Nb5Ta3 (P4/mmm), (110)-oriented surface, thickness t = 4.6 Å by r²SCAN → γ_surf 2.32 J/m^2
AlAg4 (I4/m), (110)-oriented surface, thickness t = 13.5 Å by HSE (remark: doubtful: it includes the strain energy of another functional's geometry) → γ_surf 1.03 J/m^2
TlSbTeO6 (P312), (11-20)-oriented surface, thickness t = 5.3 Å by HSE → γ_surf 0.65 J/m^2
SrSnS2 (P21/m), (001) surface, 11.8 Å film by GGA-PBEsol → γ_surf 0.38 J/m^2
MnTlLi2Br6 (P-1), (100)-oriented surface, thickness t = 15.6 Å by DFT-LDA (remark: doubtful: it includes the strain energy of another functional's geometry) → γ_surf 0.27 J/m^2
Ga2RuCa (Pnma), (001)-oriented surface, thickness t = 8.8 Å by HSE (remark: doubtful: it includes the strain energy of another functional's geometry) → γ_surf 1.30 J/m^2
Pt2RhGe4 (C2/m), (010)-oriented surface, thickness t = 5.0 Å by WC (remark: doubtful: it includes the strain energy of another functional's geometry) → γ_surf 1.45 J/m^2
InCu3Ag2 (Cm), (010)-oriented surface, thickness t = 7.6 Å by DFT-LDA (remark: doubtful: it includes the strain energy of another functional's geometry) → γ_surf 1.34 J/m^2
SnAu2Ba2 (Immm), (010)-oriented surface, thickness t = 6.4 Å by PET-OMat-S (machine-learned potential) → γ_surf 0.31 J/m^2
Al4RhRu3 (I4/mmm), (100)-oriented surface, thickness t = 8.4 Å by HISS (remark: doubtful: it includes the strain energy of another functional's geometry) → γ_surf 2.59 J/m^2
HfGe2BiO8 (I-4m2), (100) surface, 3.4 Å film by r2SCAN+D3(BJ) → γ_surf 1.02 J/m^2
HfScN2 (P4/mmm), (110)-oriented surface, thickness t = 6.7 Å by GGA-PBEsol → γ_surf 1.60 J/m^2
scheelite-type MoBaO4, (001)-oriented surface, thickness t = 9.5 Å by DFT-LDA (remark: doubtful: it includes the strain energy of another functional's geometry) → γ_surf 0.59 J/m^2
Ni2Ti6N (C2/m), (110)-oriented surface, thickness t = 11.4 Å by HISS (remark: doubtful: it includes the strain energy of another functional's geometry) → γ_surf 2.48 J/m^2
CuNi2 (C2/c), (001)-oriented surface, thickness t = 10.1 Å by r2SCAN+rVV10 (remark: doubtful: it includes the strain energy of another functional's geometry) → γ_surf 2.17 J/m^2
Ni5Ta (Cmmm), (100)-oriented surface, thickness t = 5.4 Å by GGA-PBEsol → γ_surf 2.82 J/m^2